Computed values

Within r2SCAN+rVV10//rev-vdW-DF2, NO adsorbed on Si-terminated NiSi2(111) (remark: the same calculation in rev-vdW-DF2 missed its lab check on binding energies; the surface itself rearranges) is found to have a ΔG_ads (harmonic approximation, 200 °C, 10 Pa) of -0.14 eV, a ΔG_ads (harmonic approximation, 300 °C, 10 Pa) of 0.12 eV and a ΔG_ads (harmonic approximation, 400 °C, 10 Pa) of 0.39 eV.
the rhodium vacancy at the silicon-terminated (001) face of RhSi in the MnP structure (ideal cut, lowest-energy termination) was studied in r2SCAN + transition-state theory with r2SCAN vibrations (remark: this method missed its lab check on pure metals' adatoms; a lower path may exist; may depend on the cell's size; this ideal face wouldn't be stable in equilibrium), where its log10 of the defect diffusion coefficient in cm²/s at 300 °C perpendicular to [010] equals -11.8.